Crystal & Space group & Theory & Result \\
\hline
LaCu4Ga & F-43m & HSE06 & calculated smallest direct band-gap energy E_g,dir 0.74 eV; calculated energy gap including spin-orbit interaction 0.28 eV \\
Li3Mg5GeSb3 & R3m & r2SCAN & number of electrons in occupied 5p states per Sb atom 5.0; centroid of the occupied Sb 5p PDOS (E_VBM = 0) -2.16 eV \\
AgMn6(P3O10)(P2O7)2 & #11 & HSE06 & calculated energy band gap 3.69 eV \\
Zr5ZnAs3 & P63/mcm & r2SCAN & plasma frequency ω_p 2.70 eV; rms Fermi velocity ⟨v_F²⟩^(1/2) 3.68 ×10⁵ m/s; bulk resistivity × electron mean free path 27.2 ×10⁻¹⁶ Ω m²; plasma frequency along the direction where it is lowest 2.62 eV; maximum plasma frequency 2.86 eV; resistivity scaling figure of merit ρλ for the best axis 24.9 ×10⁻¹⁶ Ω m² \\
Yb2Pd2In & #127 & r2SCAN & number of electrons in occupied 5d states per Yb atom 1.7; occupied Yb 5d band centre relative to E_F -2.79 eV; number of electrons in occupied 4f states per Yb atom 13.7; occupied Yb 4f band centre relative to E_F -0.28 eV; number of electrons in occupied 4d states per Pd atom 9.3; occupied Pd 4d band centre relative to E_F -3.20 eV \\
ZrTi2Rh & Immm & r2SCAN & N(E_F) 0.81 per eV per atom \\
Ti5Zn2Al & #139 & r2SCAN & NN Ti–Zn separation 2.79 Å; NN Ti–Al separation 2.83 Å \\
SrAg2Al & #194 & r2SCAN & CIE 1976 lightness 81; a* (CIELAB colour) -1; CIE b* -1; CIE 1976 a,b chroma 2 \\